Simulation summary

formula; space group; system; functional; result
SnGeSTe; Pm; under uniaxial strain of +1.5% in the [010] direction; r2SCAN0; calculated minimum vertical band gap 1.679 eV
SnGeS4; -; two-dimensional structure; HSE06; calculated E_gap 1.85 eV
YRu2Li3; P6/mmm; -; WC; magnetization M 0.00 μB/atom
VLiNaF6; P312; -; CHGNet 0.3.0 (machine-learned potential); V/N 12.0 A^3/atom
SnK2BrI3; I4mm; -; HSE06; calculated E_gap 1.32 eV
Ga2CoSr2O6; C2/m; -; r2SCAN; magnetization M 0.27 μB/atom
PtZrS3Se; Cm; using the ZrSnS3Se cell parameters; HSE06+D3(BJ); calculated minimum vertical band gap 1.348 eV
Al2Sc6O; Fm-3m; -; PBEsol; "polycrystalline Poisson's ratio ν (Hill average) 0.241; aggregate compressional wave velocity VP 6.786 km/s; polycrystalline shear wave velocity 3.963 km/s; Debye temperature ΘD from the average sound velocity 493.7 K"
Ba3GeSe4; P4/mmm; -; r2SCAN; V/N 33.7 A^3/atom
In3B3PSb5; Pmm2; -; HSE06; calculated E_gap 0.00 eV
WMoSi4; P4/nmm; -; MACE-MPA-0 (machine-learned potential); K0 277 GPa
MgPb4Se5; R-3m; -; HSE06; calculated minimum vertical band gap 0.861 eV
GeH3BCl5AsSi; P21/m; at 1 GPa; evGW@r2SCAN; calculated E_gap 5.36 eV
FeRb3H6; Fm-3m; -; N12; magnetization M 0.10 μB/atom
Zn3AsCl3; Pm; -; GAM; directionally averaged hole effective mass (harmonic mean) 0.323 m_e
Cd2NaCsSb2; P-3m1; under uniaxial strain of +1.5% in the [1-100] direction; PET-MAD-S 1.6 (machine-learned potential); V/N 32.8 A^3/atom